Simulation summary

Formula & Space group & Theory & Result \\
\hline
SrZrN2 & R-3m & evGW0@r2SCAN & calculated band gap 0.8 eV \\
In4B2Sb3As3 & P-4m2 & r2SCAN & θ$_{D}$^el 244.8 K \\
Mg$_{2}$Zn$_{3}$S$_{2}$O$_{3}$ & #1 & r2SCAN & electron effective mass m* 0.25 mₑ \\
B$_{3}$P$_{2}$As & #156 & evGW0@PBEsol & calculated smallest direct gap 3.587 eV \\